First-principles data

[r2SCAN+rVV10] clean (110) surface of molybdenum, band of the C-O stretch of O bonded to C and two Mo (the lower in wavenumber of 2 such; one mode per cell) at the reacting site after the step W(CO)6 → W(CO)5* + CO*, simulation cell of 1.1 nm² (remark: the product may have lower forms): average length of the bonds undergoing the stretching vibration = 1.351 Å, k∥ (Cartesian, interatomic, along the bond) = 25.1 eV/Å²
[r2SCAN ΔSCF on HSE06 geometries] (100)-oriented orthorhombic Hf0.5Zr0.5O2 on amorphous SiO2, O atom (bonded to 1 Si at 1.61 Å and 1 Hf at 2.15 Å with an angle of 125°; 6.3 Å from the defect's centre; 0.7 Å into the amorphous SiO2 from the interface) at interstitial H (charge -1; 0.4 Å into the amorphous SiO2 from the interface) in a stack (remark: atoms' shifts narrowly missed their lab check; one small model of the interface; the alloy is an ordered stand-in; includes this model's interface dipole): O 1s core-level shift vs. the average line in pristine orthorhombic Hf0.5Zr0.5O2 = -0.44 eV
[r²SCAN] three-N-backbonded Si dangling bond plus NH2 near the interface between Si3N4 and the polar faces of Al0.25Ga0.75N, Al0.25Ga0.75N(000-1)/a-Si3N4, N face, interface 2, distance 1.0 Å into a-Si3N4 (remark: one site in one model; shallow levels aren't counted; a lower structure may be missing): sole stable charge state within the Al0.25Ga0.75N band gap = 0.00 e
[PBEsol ΔSCF on r2SCAN+rVV10 geometries] bare (0001)-oriented slab of hexagonal La2O3, O atom (in CHO2; bonded to C, and to 2 La of the surface) of reacted HCOOH (split into CHO2 (on La) and H (on O)), areal coverage of 0.83 per square nanometer (remark: its lab check passed, but had no case like this; other products may be lower; a little less sure, as it converged slowly): binding energy Eb of the oxygen 1s level with respect to the vacuum level of the surface without adsorbates (calibrated to one measured line) = 536.37 eV